First-principles data

Zr₂PbBaO₆ [Pmm2] was studied in PW91 (remark: doubtful), where its directional harmonic mean hole mass ⟨1/m_h*⟩⁻¹ equals 1.652 m_e.
NiAs-type manganese monoantimonide [P6₃/mmc] was studied in PBEsol, where its DOS within ~0.2 eV of E_F equals 0.625 states/eV per atom, its mean Fermi velocity ⟨v_F⟩ equals 4.040 10⁵ m/s, its spin polarization near E_F equals -8.86 % and its maximum site-projected spin moment equals 3.117 μ_B. As measured, it has an ordered moment of 3.3 μB (NiAs type, powder, for Mn, 293 K, magnetic form factor extrapolated to zero scattering vector, neutron diffraction).
WNbS₂Se₂ [P3m1] (-2.4% (0001) biaxial strain) was studied in PBE+D3(BJ), where its DOS within ~0.2 eV of E_F equals 0.458 states/eV per atom, its E_strained − E_unstrained equals 17.71 meV/atom and its average in-plane stress (σ_xx + σ_yy)/2 (tensile > 0) equals -6.239 GPa.
L10 FeNi (optimized from a Cmmm geometry) was studied in LDA, where its theoretical energy gap equals 0.00 eV.
AlCuAu₂ [I4̄m2] was studied in EAM (force field), where its shear modulus (VRH average) equals 36.39 GPa, its Hill Young's modulus E_H equals 99.88 GPa, its single-crystal elastic constant C11 equals 156.8 GPa, its single-crystal elastic constant C12 equals 115.7 GPa, its single-crystal elastic constant C13 equals 116.8 GPa and its single-crystal elastic constant C33 equals 162.8 GPa.
Fe₄TiCa [F4̄3m] was studied in PBEsol (remark: doubtful), where its magnetic moment per atom equals 0.87 μB per atom.
Ga₃PAs₂ [P3m1] (with the lattice vectors of In₃PAs₂) was studied in GFN1-xTB (tight binding), where its shear modulus (VRH average) equals 23.81 GPa, its Hill Young's modulus E_H equals 55.16 GPa, its single-crystal elastic constant C11 equals 59.90 GPa, its single-crystal elastic constant C12 equals 12.35 GPa, its single-crystal elastic constant C13 equals 8.46 GPa and its single-crystal elastic constant C33 equals 63.83 GPa.
WBa₃S₆ [Fm3̄m] was studied in PET-MAD-S 1.6 (machine-learned potential) (remark: without LO-TO splitting), where its highest optical phonon frequency at Γ equals 462 cm⁻¹.
Si₃C₂Ge [P3m1] was studied in r2SCAN, where its formation energy equals 0.18 eV per atom.
Within rSCAN, HgPbS₂ [R3̄m] is found to have an average electron effective mass of 0.19 m_e.
Within PBE+U, AlTlEu₄ [F4̄3m] is found to have a formation energy of -0.20 eV per atom.
ZnCdMgO₃ [P3m1] was studied in HSE06, where its theoretical energy gap equals 1.24 eV.